First-principles data

When an antimony dopant on an indium site (Sb_In) in tetragonal AlInP2 [#115] is calculated with HSE06, the d_min(Sb–P), q = +2 is 2.50 Å, the antimony displacement from the lattice site in the +2 charge state is 0.02 Å, the d_min(Sb–P), q = +1 is 2.59 Å, the antimony displacement from the lattice site in the +1 charge state is 0.01 Å, the d_min(Sb–P), q = 0 is 2.65 Å and the antimony displacement from the lattice site in the 0 charge state is 0.03 Å.